Compound & Case & Functional & Remark & Result \\
\hline
wurtzite aluminum nitride & N vacancy paired with Ga incorporated on the Al sublattice (V$_\text{N}$–Ga$_\text{Al}$), charge 0, spin 1/2, about C1 symmetry, nucleus: Al with 3 N at 1.88 to 1.91 Å, 3.09 Å from the atom with the most spin & r2SCAN on HSE06 geometries & - & aluminum-27 nuclear quadrupole coupling eQV_zz/h 8.60 MHz; Voronoi spin population of the atom 0.123 electrons \\
sapphire (alumina) & Hf incorporated on the Al sublattice paired with Ge incorporated on the Al sublattice (Hf$_\text{Al}$–Ge$_\text{Al}$), charge +1, spin 1/2, about C3 symmetry, nucleus: Al with 6 O at 1.83 to 2.05 Å, 2.92 Å from the atom with the most spin, mean of 3 alike & DD-PBE0 on HSE06 geometries & this charge is never the stable one; the sign means little, as η is near 1 & aluminum-27 nuclear quadrupole coupling eQV_zz/h 3.46 MHz \\